DFT results

r2SCAN gives the 14 O atoms (those within 4 Å of the defect) at an O vacancy holding one H (charge -1; as H on metal; the missing O was bonded to 1 Ga and 2 Zn; nearest metals Zn at 1.6 Å, Ga at 1.7 Å, Zn at 2.1 Å, Zn at 2.8 Å and Zn at 3.7 Å) in InGaZnO4 (amorphous, low density, 5.24 g/cm³) (remark: not checked against measurements; a learned potential made the glass; it may ionize in a larger cell; metals trap two of the electrons, and in HSE06 such forms are almost never as stable as charge +1; without the cell's charged background, about 0.2 eV higher per unit of positive charge) a mean initial-state O 1s binding-energy shift (relative to the same atoms without the defect) of -0.21 eV.